First-principles data

| Formula | Space group | System | Theory | Remark | Work-function shift Δφ with respect to the clean surface [eV] |
|---|---|---|---|---|---|
| Cu | Fm-3m | Ru impurity on the (111) surface, unreconstructed stepped (332) surface, 11.7 Å wide terraces, close-packed B steps with triangular microfacets, one step-edge Cu replaced by Ru every 7.6 Å along the edge | PBEsol | converged only to about 0.04 eV | 0.08 |